First-principles data

Ni1 Pd2 in P-3m1, trigonal; PET-OMat-S (machine-learned potential); shear modulus (Hill average) 58.90 GPa; Young's modulus (Hill average) 158.4 GPa; elastic constant C11 256.5 GPa; elastic constant C12 132.9 GPa; elastic constant C13 113.9 GPa; elastic constant C33 294.2 GPa
Fe1 Pt1 Se4 in P21/c, monoclinic; PET-OMat-S (machine-learned potential); shear modulus (Hill average) 55.98 GPa; Young's modulus (Hill average) 142.9 GPa; Poisson's ratio (Hill average) 0.276; longitudinal speed of sound in a polycrystal 4.581 km/s; transverse speed of sound in a polycrystal 2.547 km/s; elastic Debye temperature 321.2 K
Cr3 Mn1 Pt12 in Im-3m, cubic; MACE-MPA-0 (machine-learned potential); shear modulus (Hill average) 98.77 GPa; Young's modulus (Hill average) 261.4 GPa; elastic constant C11 346.4 GPa; elastic constant C12 195.8 GPa; elastic constant C44 118.5 GPa; Poisson's ratio (Hill average) 0.323
C3 Hf2 Ta2 in C2/m, monoclinic; MACE-MPA-0 (machine-learned potential); shear modulus (Hill average) 147.2 GPa; Young's modulus (Hill average) 367.4 GPa; Poisson's ratio (Hill average) 0.248; longitudinal speed of sound in a polycrystal 5.709 km/s; transverse speed of sound in a polycrystal 3.306 km/s; elastic Debye temperature 461.1 K
Tl2MnFCl3 in Immm; CHGNet 0.3.0 (machine-learned potential) (remark: not the ground state); shear modulus (Hill average) 4.70 GPa; Young's modulus (Hill average) 13.05 GPa; Poisson's ratio (Hill average) 0.387; longitudinal speed of sound in a polycrystal 2.200 km/s; transverse speed of sound in a polycrystal 0.944 km/s; elastic Debye temperature 106.6 K
Au3 Co3 In2 in Pm, monoclinic; MACE-MPA-0 (machine-learned potential); shear modulus (Hill average) 24.42 GPa; Young's modulus (Hill average) 67.76 GPa; Poisson's ratio (Hill average) 0.387; longitudinal speed of sound in a polycrystal 3.225 km/s; transverse speed of sound in a polycrystal 1.382 km/s; elastic Debye temperature 183.8 K
Ca4NiAu3 in Pmm2; PET-OMat-S (machine-learned potential); shear modulus (Hill average) 20.11 GPa; Young's modulus (Hill average) 52.77 GPa; Poisson's ratio (Hill average) 0.312; longitudinal speed of sound in a polycrystal 3.299 km/s; transverse speed of sound in a polycrystal 1.725 km/s; elastic Debye temperature 196.8 K
HfTi2S6 in P-31m; MACE-MPA-0+D3(BJ) (machine-learned potential); shear modulus (Hill average) 28.25 GPa; Young's modulus (Hill average) 69.89 GPa; elastic constant C11 155.9 GPa; elastic constant C12 34.66 GPa; elastic constant C13 14.64 GPa; elastic constant C33 41.89 GPa
Ba1 Mn1 O4 Sr1 in I4mm, tetragonal; MACE-MPA-0 (machine-learned potential); shear modulus (Hill average) 54.95 GPa; Young's modulus (Hill average) 137.1 GPa; Poisson's ratio (Hill average) 0.248; longitudinal speed of sound in a polycrystal 5.418 km/s; transverse speed of sound in a polycrystal 3.138 km/s; elastic Debye temperature 424.1 K
GdYAs2 in R-3m; PET-OMat-S (machine-learned potential); shear modulus (Hill average) 44.04 GPa; Young's modulus (Hill average) 109.2 GPa; elastic constant C11 125.1 GPa; elastic constant C12 35.37 GPa; elastic constant C13 48.86 GPa; elastic constant C33 112.5 GPa
Sb1 Ti2 in P63/mmc, hexagonal; MACE-MPA-0 (machine-learned potential); shear modulus (Hill average) 41.30 GPa; Young's modulus (Hill average) 111.8 GPa; elastic constant C11 216.9 GPa; elastic constant C12 125.7 GPa; elastic constant C13 46.05 GPa; elastic constant C33 279.3 GPa
Cs1 K1 S1 in Pnma, orthorhombic, using the RbKS cell parameters; PET-OMat-S+D3(BJ) (machine-learned potential); shear modulus (Hill average) 10.36 GPa; Young's modulus (Hill average) 27.52 GPa; Poisson's ratio (Hill average) 0.328; longitudinal speed of sound in a polycrystal 3.365 km/s; transverse speed of sound in a polycrystal 1.704 km/s; elastic Debye temperature 179.8 K
SiGe2 in C2221; GFN1-xTB (tight binding); shear modulus (Hill average) 38.38 GPa; Young's modulus (Hill average) 94.76 GPa; Poisson's ratio (Hill average) 0.234; Vickers hardness (empirical estimate) 5.795 GPa; longitudinal speed of sound in a polycrystal 4.993 km/s; transverse speed of sound in a polycrystal 2.941 km/s
Co1 Ni4 Pd4 in I4/mmm, tetragonal; SevenNet-0 (machine-learned potential); shear modulus (Hill average) 58.83 GPa; Young's modulus (Hill average) 159.7 GPa; elastic constant C11 286.6 GPa; elastic constant C12 112.6 GPa; elastic constant C13 166.4 GPa; elastic constant C33 214.7 GPa
Co3 Sc2 Si1 in P63/mmc, hexagonal; PET-OMat-S (machine-learned potential); shear modulus (Hill average) 66.69 GPa; Young's modulus (Hill average) 173.9 GPa; elastic constant C11 253.9 GPa; elastic constant C12 86.50 GPa; elastic constant C13 96.96 GPa; elastic constant C33 263.2 GPa
Ta3WO6 in R3; PET-OMAD-S (machine-learned potential); shear modulus (Hill average) 103.2 GPa; Young's modulus (Hill average) 272.9 GPa; elastic constant C11 333.6 GPa; elastic constant C12 199.8 GPa; elastic constant C13 206.0 GPa; elastic constant C33 417.5 GPa